Calculated properties

| formula | space group | theory | remark | result |
|---|---|---|---|---|
| monoclinic intermetallic MgGa<sub>2</sub>Al<sub>3</sub> | C2/m, No. 12 | r2SCAN | - | first-neighbor distance r(Ga–Al) 2.66 angstrom; first-neighbor distance r(Mg–Ga) 2.87 angstrom |
| orthorhombic magnesium gallium germanide Mg<sub>2</sub>GaGe | Amm2, No. 38 | r2SCAN | - | ε<sub>1</sub> at 633 nm 21; imaginary part of the dielectric function at 633 nm 15 |
| monoclinic Tm(SeO<sub>3</sub>)F | P2<sub>1</sub>/c, No. 14 | r²SCAN shifted to the HSE06 gap | - | zero-frequency electronic refractive index 1.85; electronic dielectric constant 3.43; RI at 589 nm 1.88; birefringence Δn at long wavelengths 0.154; Δn at 589 nm 0.163; constringence 45 |
| orthorhombic Y<sub>2</sub>ScRhAl<sub>3</sub>Ge<sub>2</sub> | Amm2, No. 38 | r2SCAN | - | Y 4d partial density of states at the Fermi level per eV per Y atom 0.44; Sc 3d partial density of states at the Fermi level per eV per Sc atom 0.55; Rh 4d partial density of states at the Fermi level per eV per Rh atom 0.26; Al 3p partial density of states at the Fermi level per eV per Al atom 0.16; Ge 4s partial density of states at the Fermi level per eV per Ge atom 0.011; Ge 4p partial density of states at the Fermi level per eV per Ge atom 0.076 |
| triclinic C<sub>10</sub>H<sub>16</sub>CaCuO<sub>10</sub> | P-1, No. 2 | r²SCAN+rVV10 | - | average Bader volume of Ca 11.8 Å3; average Bader volume of Cu 11.7 Å3; average Bader volume of H 5.6 Å3; average Bader volume of C 6.9 Å3; average Bader volume of O 16.1 Å3 |
| La6OsI10 | P-1 | r²SCAN+rVV10 | - | elastic modulus c<sub>11</sub> 35.3 GPa; elastic modulus c<sub>12</sub> 9.2 GPa; elastic modulus c<sub>13</sub> 7.4 GPa; elastic modulus c<sub>22</sub> 37.9 GPa; elastic modulus c<sub>23</sub> 9.4 GPa; elastic modulus c<sub>33</sub> 30.3 GPa |
| monoclinic sodium barium aluminum phosphide NaBa<sub>2</sub>AlP<sub>3</sub> | C2/m, No. 12 | r²SCAN+rVV10 | - | electron density-of-states effective mass 0.78 m_e; CB effective density of states at room temperature 1.7e+19 cm^-3; energy offset of the second conduction band from the first 0.61 eV; effective mass of holes 0.54 m_e; hole density-of-states effective mass 1.1 m_e; VB effective density of states at room temperature 2.8e+19 cm^-3 |
| tetragonal intermetallic ZrNb<sub>2</sub>Tc<sub>3</sub> | P4/mmm, No. 123 | r2SCAN | - | interband part of Im ε(ω) at a photon energy of 0.5 eV 23; interband part of Im ε(ω) at a photon energy of 0.75 eV 16; interband part of Im ε(ω) at a photon energy of 1 eV 14; interband part of Im ε(ω) at a photon energy of 1.25 eV 18; interband part of Im ε(ω) at a photon energy of 1.5 eV 21; interband part of Im ε(ω) at a photon energy of 2 eV 49 |
| AmTiSi3O9 | P-6c2 | r²SCAN+U | - | calculated band-gap energy 0.00 eV |
| monoclinic sodium thallium cobalt fluoride Na<sub>2</sub>Tl<sub>2</sub>CoF<sub>6</sub> | C2/m, No. 12 | r²SCAN+U | - | principal EFG component V<sub>zz</sub> at the Na site 0.83 ×10²¹ V/m²; η of the EFG at Na 0.27; modulus of the sodium nuclear quadrupole coupling e²Qq/h 2.08 MHz; Na NQR frequency ν<sub>NQR</sub> (highest line) 1.05 MHz; principal EFG component V<sub>zz</sub> at the Tl site -9.17 ×10²¹ V/m²; η of the EFG at Tl 0.26 |
| monoclinic C<sub>6</sub>H<sub>10</sub>O<sub>5</sub> | P2<sub>1</sub>, No. 4 | r²SCAN+rVV10 | - | m<sub>e</sub>*[010] 8.6 m_e; electron mass 8° off the ab-plane normal 8.7 m_e; electron effective mass along a direction 8° from [100] 32 m_e |
| hexagonal intermetallic La<sub>3</sub>MnBi<sub>5</sub> | P6<sub>3</sub>/mcm, No. 193 | r²SCAN+rVV10 | - | magnetic moment on the manganese atom 4.16 Bohr magnetons |
| orthorhombic intermetallic Pd<sub>5</sub>Cd | Cmmm, No. 65 | r2SCAN | - | volume-normalized absorption cross section of a small nanosphere in water (400–700 nm) 19 μm²/μm³; volume-normalized absorption cross section of a small nanosphere in water (700–1350 nm) 3.6 μm²/μm³ |
| cubic lithium nickel germanide Li<sub>3</sub>Ni<sub>4</sub>Ge<sub>4</sub> | I-43m, No. 217 | r2SCAN | - | interband part of Im ε(ω) at a photon energy of 0.5 eV 48; interband part of Im ε(ω) at a photon energy of 0.75 eV 40; interband part of Im ε(ω) at a photon energy of 1 eV 24; interband part of Im ε(ω) at a photon energy of 1.25 eV 18; interband part of Im ε(ω) at a photon energy of 1.5 eV 13; interband part of Im ε(ω) at a photon energy of 2 eV 15 |
| tetragonal intermetallic Ni<sub>6</sub>AgAl | P4/mmm, No. 123 | r2SCAN | - | Ni 3d partial density of states at the Fermi level per eV per Ni atom 0.76; Ag 4d partial density of states at the Fermi level per eV per Ag atom 0.17; Al 3p partial density of states at the Fermi level per eV per Al atom 0.16 |
| Zr3Fe4Ge4 | Immm | r2SCAN | - | first-neighbor distance r(Fe–Ge) 2.41 angstrom; first-neighbor distance r(Zr–Ge) 2.82 angstrom |
| orthorhombic silver telluride Ag<sub>2</sub>Te | P2<sub>1</sub>2<sub>1</sub>2<sub>1</sub>, No. 19 | r2SCAN | - | Ag 4d partial density of states at the Fermi level per eV per Ag atom 0.004; Te 5s partial density of states at the Fermi level per eV per Te atom 0.001; Te 5p partial density of states at the Fermi level per eV per Te atom 0.028 |
| tetragonal calcium nickel silicide CaNi<sub>4</sub>Si<sub>6</sub> | I-42m, No. 121 | r2SCAN | - | wavelength at the reflectance minimum 660 nm; reflectance at the dip 42 % |
| Ba2Ni2Ge2N | C2/m | r2SCAN | metallic, and in good metals electrons carry most of the heat | B/G 2.35; longitudinal acoustic velocity 3.81 km s⁻¹; transverse sound velocity 1.98 km s⁻¹; Debye velocity 2.22 km s⁻¹; Debye temperature 237 K; κ<sub>ph</sub>,min 0.56 W m⁻¹ K⁻¹ |
| triclinic AgTi<sub>4</sub>(PO<sub>4</sub>)<sub>6</sub> | P-1, No. 2 | r2SCAN | - | calculated band-gap energy 0.24 eV |
| RbTlHg2Se4 | I222 | r²SCAN+rVV10 | - | mean Bader effective charge Q<sub>B</sub> of Rb 0.82 e; mean Bader effective charge Q<sub>B</sub> of Tl 0.75 e; mean Bader effective charge Q<sub>B</sub> of Hg 0.36 e; mean Bader effective charge Q<sub>B</sub> of Se -0.57 e |
| rhombohedral lithium protactinium fluoride LiPaF<sub>6</sub> | R-3, No. 148 | r²SCAN shifted to the HSE06 gap | - | zero-frequency electronic refractive index 1.52; electronic dielectric constant 2.31; RI at 589 nm 1.53; birefringence Δn at long wavelengths 0.001; Δn at 589 nm 0.001; constringence 67 |
| AgTiF6 | P-1 | r²SCAN shifted to the HSE06 gap | - | optical absorption edge at 1 μm⁻¹ (direct transitions only) 3.01 eV; calculated excess of the optical onset over the energy gap 0.06 eV; optical absorption edge at 10 μm⁻¹ (direct transitions only) 3.35 eV; absorption coefficient at 589 nm from direct transitions 0.00 per μm; ideal solar conversion efficiency of a 0.5 micron thick PV cell without phonon-assisted absorption 3.3 % |
| CaUGe2O7 | C2 | r²SCAN+U | - | m<sub>h</sub>* (3° from c) 11 m_e; b-axis hole effective mass 46 m_e |